DFT results

At the r²SCAN+rVV10 level, an unsupported (001) nanosheet comprising 7 cationic layers of t-HfO2 (P42/nmc) (indexed on a 3.6 × 3.6 × 5.2 Å cell, bare) (remark: this method missed its lab check) shows a change from the bulk in the spacing between cation layers 1 and 2 (counted from the surface, mean of both faces) of 1.9 %, a change from the bulk in the spacing between cation layers 2 and 3 (counted from the surface, mean of both faces) of 0.8 % and a change from the bulk in the spacing between cation layers 3 and 4 (counted from the surface, mean of both faces) of 0.5 %.

According to r²SCAN+rVV10, a free-standing (100) slab of polar orthorhombic (Pca21) Hf0.5Zr0.5O2 with 6 cation layers (polar axis c, Hf and Zr in alternate planes, 1×2 cell, bare) (remark: this method missed its lab check) has a change from the bulk in the spacing between cation layers 1 and 2 (counted from the polarization's positive face) of 1.1 %, a change from the bulk in the spacing between cation layers 2 and 3 (counted from the polarization's positive face) of 0.8 %, a change from the bulk in the spacing between cation layers 3 and 4 (counted from the polarization's positive face) of 0.5 %, a change from the bulk in the spacing between cation layers 4 and 5 (counted from the polarization's positive face) of 0.8 % and a change from the bulk in the spacing between cation layers 5 and 6 (counted from the polarization's positive face) of 1.5 %.